Computed values

## MgCdSi<sub>2</sub>P<sub>4</sub> (#82)
r²SCAN results
highest electromechanical coupling k² in the thickness-shear mode: 0.5 %
largest effective transverse piezoelectric coefficient of a clamped film: 0.16 C m⁻²
energy harvesting figure of merit in the optimum orientation: 0.3 GPa

## K3Mo2O7Br (P63/mmc)
r²SCAN results
average self-force constant of K: 28 N/m
average self-force constant of Mo: 970 N/m
average self-force constant of O: 265 N/m
average self-force constant of Br: 29 N/m

## Y<sub>2</sub>HfS<sub>5</sub> (#62)
r²SCAN results
electron Fröhlich coupling constant: 1.12
binding energy of the electron polaron: 43 meV
electron polaron mass: 0.85 mₑ
Frohlich coupling strength for holes: 1.04
hole polaron stabilization energy: 41 meV
hole polaron effective mass: 0.71 mₑ

## ErPO<sub>4</sub> (#141), 600 K
r²SCAN results
50% thermal conductivity accumulation frequency: 73 cm-1
90% thermal conductivity accumulation frequency: 176 cm-1